Simulation summary

* Heusler Mn2VAl (Fm-3m): r2SCAN (remark: doubtful) atomic volume 13.9 Å^3/atom
* VTiN$_2$ (R$\bar{3}$m), uniaxially strained by +2.4% along [11$\bar{2}$0]: MS-PBEl DOS near E$_F$ (about ±0.2 eV) 0.532 states/eV per atom, average electron speed at the Fermi level 4.591 10⁵ m/s
* 1T-VTe2 (P-3m1), +3% biaxial strain in the (0001) plane, other dimensions held: LDA DOS near E$_F$ (about ±0.2 eV) 0.852 states/eV per atom, average electron speed at the Fermi level 2.785 10⁵ m/s, spin polarisation near the Fermi level 0.07 %, max. atomic spin moment m$_s$ 0.409 μ_B
* cobalt disilicide (Pnnm): OFR2 DOS near E$_F$ (about ±0.2 eV) 0.361 states/eV per atom, ΔE relative to I4/mcm 116.7 meV atom⁻¹
* C2H8BrN (C2/m), on the lattice of C2H8IN: rVV10 (remark: doubtful) harmonic average of the effective mass of holes over crystal directions 6.430 m0
* Ta3MoSe8 (Imm2), +1% uniaxial strain along [100]: r2SCAN+D3(BJ) a-axis length 3.452 Å, b 25.80 Å, c lattice constant 5.908 Å, ρ 8.021 g/cm³, mean NN distance 2.570 Å, shortest bond length from Mo to its first coordination sphere 2.550 Å
* ordered In$_{0.125}$Ga$_{0.875}$Se$_{0.875}$S$_{0.125}$ (P3m1), (0001) plane strained biaxially by +3%, remaining dimensions unchanged: HSE06@PBE calculated min. direct gap 1.003 eV
* SnTi$_2$Ca$_2$O$_8$ (C2/m): rigid-ion Morse (force field) (remark: without LO-TO splitting) maximum zone-center phonon frequency (no LO-TO splitting) 790 cm^-1
* Ni$_7$W (P$\bar{6}$m2): MACE-MPA-0 (machine-learned potential) formation enthalpy -0.02 eV atom⁻¹
* Ag$_3$Ba$_2$YO$_6$ (P4/mmm): r2SCAN atomic volume 17.0 Å^3/atom
* GaTi$_4$C$_2$S (P$\bar{6}$m2): HSE06 (remark: without LO-TO splitting) maximum zone-center phonon frequency (no LO-TO splitting) 652 cm^-1
* γ-titanium monoaluminide (P4/mmm): rev-vdW-DF2 incompressibility 117 GPa; vs lab value: TiAl (γ, P4/mmm): bulk modulus = 111 GPa